Within vdW-DF2, Ru(EtCp)2 adsorbed on bare Ni(111) (adsorbed without dissociation, 1.20/nm²) (remark: partly dissociated, with a bond stretched by over 18%) is found to have a length of the shortest adsorbate-to-surface Ru-Ni bond of 2.60 Å.